Calculated properties

compound; system; theory; remark; core-level O 1s binding-energy shift (relative to its element's mean in the defect-free film) [eV]
amorphous InGaZnO4; "O atom (neighbours Ga at 1.91 Å (which has 4 O), Zn at 1.93 Å (4 O), Zn at 2.13 Å (4 O), In at 2.18 Å (3 O); 2.52 Å from the defect) at an O vacancy (charge 0; the missing O was bonded to 3 In and 1 Zn; nearest metals In at 1.3 Å, In at 2.1 Å, Zn at 2.2 Å, In at 2.9 Å and Ga at 3.0 Å)"; r2SCAN ΔSCF; "not checked against measurements; a learned potential made the glass"; 0.29